Calculations on iridium-193 Mössbauer spectra of IrS₂ in P1̄, No. 2 with r2SCAN+rVV10 yield a δ(Ir) relative to metallic Ir of -0.17 mm/s.
Calculations on UPtAl in P6̄2m, No. 189 with DFT-r2SCAN yield a formation energy from the elements of -0.88 eV/atom.
Calculations on CaMg₈Zn₄ in I4/mmm, No. 139 with DFT-r2SCAN yield an ω_p of 5.25 eV, a Fermi velocity v_F (rms) of 8.08 ×10⁵ m/s, a product of resistivity and mean free path of 15.4 ×10⁻¹⁶ Ω m², a smallest principal plasma frequency of 4.87 eV, a highest plasma frequency ω_p in any direction of 5.95 eV and a best-axis ρλ of 13.0 ×10⁻¹⁶ Ω m².
With GW (G0W0 from HSE06), we obtain for Ba₃RuO₆ in C2/m, No. 12 a calculated smallest direct band-gap energy E_g,dir of 1.64 eV, a quasiparticle renormalization factor Z at the VBM of 0.73 and a quasiparticle residue at the bottom of the conduction band of 0.75.
Calculations on KTlIn₂Cl₄ in P2/m, No. 10 with r2SCAN+rVV10 shifted to the HSE06 gap yield a refractive index in the long-wavelength limit of 2.05, a high-frequency dielectric constant of 4.21, an optical constant n at 589 nm of 2.18, a birefringence in the long-wavelength limit of 0.004, a birefringence value (Δn) at λ = 589 nm of 0.010 and a photon energy at which the direct absorption coefficient reaches 1 μm⁻¹ of 2.60 eV.
With DFT-r2SCAN, we obtain for Sc3Ni4Zn4 in Immm a Ni–Ni nearest-neighbor distance of 2.36 Å, a distance between the nearest nickel and zinc atoms of 2.38 Å and a distance between the nearest scandium and nickel atoms of 2.69 Å.
Calculations on C₁₄H₁₂CoF₂O₆ in P2₁/c, No. 14 with r2SCAN+rVV10 shifted to the HSE06 gap yield a refractive index in the long-wavelength limit of 1.66, a high-frequency dielectric constant of 2.75, an optical constant n at 589 nm of 1.68, a birefringence in the long-wavelength limit of 0.317, a birefringence value (Δn) at λ = 589 nm of 0.342 and an Abbe's number of 38.
Calculations on ZrTiO4 in P2/c with r2SCAN+SOC yield a spin splitting ΔE_VB of 0.00 meV, a valence-band spin-splitting coefficient α of 0.00 eV Å, a conduction-band spin splitting Δ_c of 0.00 meV and a conduction band spin splitting parameter α_c of 0.00 eV Å.